DFT results

* LuMg(NO3)5 [P1]: HSE06 volume 15.9 Å³/atom
* Co5Ga6 [Immm], (112) surface: r²SCAN surface energy γ 1.63 J m-2
* BaVSi2O6 [I4/m]: r²SCAN+U (remark: the magnetic order is undecided) largest atom-resolved magnetic moment 1.75 μ_B, magnetization 0.00 T
* BaCoGaN2 [P1]: r²SCAN (remark: the magnetic order is undecided) largest atom-resolved magnetic moment 1.69 μ_B, magnetization 0.00 T, magnitude of the spin polarization at the Fermi level 63 %, E(lowest non-FM order) − E(FM) -6 meV per magnetic atom